Calculated properties

r²SCAN run on LaMg3Al8 (P3m1) finished: absorption of a small sphere in water (400 to 700 nm) = 7.6 μm²/μm³, absorption of a small sphere in water (700 to 1350 nm) = 2.2 μm²/μm³
r²SCAN run on Mo3Cr3Si2 (R32) finished: absorption of a small sphere in water (400 to 700 nm) = 8.7 μm²/μm³, absorption of a small sphere in water (700 to 1350 nm) = 3.4 μm²/μm³